First-principles data

## orthorhombic rubidium gold uranium selenide (RbAuUSe<sub>3</sub>) [Cmcm]
r2SCAN+rVV10 shifted to the HSE06 gap results
calculated absorption onset relative to the band gap: 0.29 eV
direct absorption onset at α = 10 μm⁻¹: 2.28 eV
direct absorption coefficient at 589 nm: 0.00 per μm
ideal solar cell efficiency for a 0.5 μm thick absorber with direct absorption only: 13.4 %

## hexagonal Pd-Sn compound Pd<sub>2</sub>Sn [P6<sub>3</sub>/mmc]
r2SCAN results
density of states at the Fermi level: 0.42 per eV per atom

## La6NiGe2 [P-62m]
r2SCAN results
heat of formation: -0.55 eV per atom

## monoclinic Sr<sub>2</sub>Ru<sub>2</sub>Ge<sub>2</sub>N [C2/m]
r2SCAN results
zz component of the N electric-field-gradient tensor in its principal axis system: -2.96 ×10²¹ V/m²
EFG asymmetry parameter η at the N site: 0.61
magnitude of the N quadrupole coupling constant: 1.46 MHz
highest nuclear quadrupole resonance frequency of nitrogen: 1.32 MHz

## trigonal Mg-Zr compound MgZr [P-3m1]
r2SCAN results
unscreened Drude plasma energy: 3.57 eV
smallest principal value of unscreened ħω_p: 3.05 eV
energy of the lowest plasmon mode: 14.31 eV
localized surface plasmon resonance quality factor −ε<sub>1</sub>/ε<sub>2</sub> at 633 nm: 0.49
solar energy absorption of an opaque layer: 34 %
fraction of daylight transmitted by a 10-nm-thick film: 23 %

## triclinic C<sub>18</sub>H<sub>8</sub>CuF<sub>4</sub>N<sub>2</sub>O<sub>4</sub> [P-1]
r2SCAN+rVV10 results
bulk modulus: 18 GPa

## tetragonal hafnium nickel antimonide (HfNi<sub>5</sub>Sb) [P4/mmm]
r2SCAN results
maximum ρλ over the transport axes: 35.9 ×10⁻¹⁶ Ω m²

## rhombohedral strontium bismuth selenide (SrBi<sub>2</sub>Se<sub>4</sub>) [R-3m]
GW (G0W0@r2SCAN) results
calculated smallest direct band-gap energy E<sub>g</sub>,dir: 1.35 eV
QP renormalization factor Z<sub>VBM</sub>: 0.76
renormalisation factor Z at the conduction-band minimum: 0.79
calculated SOC-corrected band gap: 0.72 eV
calculated SOC-corrected minimum direct gap: 0.72 eV